Computed values

DFT-PBEsol run on Al2As5GaIn2(010) slab [No. 8], thickness t = 6.2 Å finished: ionization potential (IP) = 5.1 eV
DFT-PBEsol run on Li3O4Sb(100) slab [No. 139], thickness t = 6.2 Å finished: ionization potential (IP) = 5.7 eV
LAK run on ordered AlP0.5Sb0.5(11-20) slab [No. 160], thickness t = 16.6 Å finished: ionization potential (IP) = 4.9 eV
DFT-PBEsol run on AlAs4In2Sc(11-20) slab [No. 156], thickness t = 10.6 Å finished: ionization potential (IP) = 5.0 eV
DFT-PBEsol run on zinc-blende Si0.5Ge0.5(110) slab [No. 216], hydrogen-terminated film, 3.9 Å thick finished: ionization potential (IP) = 5.0 eV
DFT-r2SCAN run on GaAlPSb [P3m1], (11-20) surface, 6.1 Å film finished: ionization potential (IP) = 5.3 eV
PBE+D3(BJ) run on ordered In0.5Ga0.5Se [No. 164], ultrathin sheet, 4-layer stack finished: ionization potential (IP) = 5.5 eV
PBEsol+D3 run on hexagonal La2O2S(11-20) slab, thickness t = 6.0 Å finished: ionization potential (IP) = 3.8 eV